[GGA-PBE] cubic hafnium orthosilicate (HfSiO₄) (space group F-43m), (110) surface, t_film = 8.7 Å: surface formation energy = 1.54 J/m^2
[r²SCAN] tetragonal trisodium vanadate (Na₃VO₄) (space group I-42m), (100) surface, t_film = 10.0 Å: surface formation energy = 0.81 J/m^2
[CHGNet 0.3.0 (machine-learned potential)] BaLaGaO4 (space group I4mm), (100) surface, 6.0 Å film: surface formation energy = 0.83 J/m^2
[GGA-PBE] wurtzite CdTe (space group P63mc), (10-10) surface, 8.1 Å film: surface formation energy = 0.17 J/m^2
[GGA-PBE] tetragonal HfO₄V (110) surface (space group I4₁md), t_film = 7.1 Å: surface formation energy = 0.72 J/m^2
[GGA-PBEsol] trigonal C₂Si (11-20) surface (space group P3m1), t_film = 4.4 Å: surface formation energy = 2.11 J/m^2
[PET-MAD-S 1.6 (machine-learned potential)] orthorhombic AuCuIn₈ (010) surface (space group C222), t_film = 17.9 Å: surface formation energy = 0.52 J/m^2
[GGA-PBE] YPb2TaO6 (space group Amm2), (010) surface, 9.3 Å film: surface formation energy = 0.68 J/m^2
[PET-OMat-S (machine-learned potential)] NiPt (space group R-3m), (10-10) surface, 4.7 Å film: surface formation energy = 1.93 J/m^2
[GGA-PBEsol] aluminum arsenide (AlAs), (110) surface, t_film = 16.2 Å (remark: doubtful: it includes the strain energy of another functional's geometry): surface formation energy = 0.81 J/m^2
[MACE-MPA-0 (machine-learned potential)] rhombohedral InNaSe₂ (11-20) surface (space group R-3m), t_film = 4.0 Å: surface formation energy = 0.20 J/m^2
[WC] TaNbC (space group P3m1), (11-20) surface, 9.3 Å film (remark: doubtful: it includes the strain energy of another functional's geometry): surface formation energy = 3.51 J/m^2
[GGA-PBEsol] Co2NiSi6 (space group P-3m1), (11-20) surface, 7.5 Å film: surface formation energy = 1.88 J/m^2
[MACE-MPA-0 (machine-learned potential)] hexagonal AuGeSc (11-20) surface (space group P6₃mc), t_film = 4.3 Å (remark: doubtful: the cells may differ in a second way, such as a distortion that only some of them made, so their differences needn't come from the stated change): surface formation energy = 1.08 J/m^2
[GGA-PBE] theta-aluminum oxide (001) surface, t_film = 16.5 Å: surface formation energy = 1.42 J/m^2 [expt.: Al2O3 (phase not stated): mean surface energy 0.905 J/m² (face)]
[SevenNet-0 (machine-learned potential)] BeZnO2 (space group I-42d), (110) surface, 4.6 Å film: surface formation energy = 1.04 J/m^2